Simulation summary

[DFT-r2SCAN] Ti5Cu4As4 [I4/m]: net moment = 0.0 μB per atom
[DFT-PBE] CsI [P63/mmc]: net moment = 0.0 μB per atom
[DFT-r2SCAN] Ca3VN3 [Cmcm]: net moment = 0.0 μB per atom
[DFT-r2SCAN] Al2CrV2O11 [Cm]: net moment = 0.0 μB per atom